rhombohedral La6RhCo (R-3, No. 148), Rh-site Ru, 1-in-4 replacement by r2SCAN -> density of states within about 0.4 eV of the Fermi level 1.082 states/eV per atom
TaIrCu3Ni (R3m) by WC (remark: doubtful: it includes the strain energy of another functional's geometry) -> energy of mixing from TaIrCu4 and TaIrNi4 in the F-43m structure 16.68 meV/atom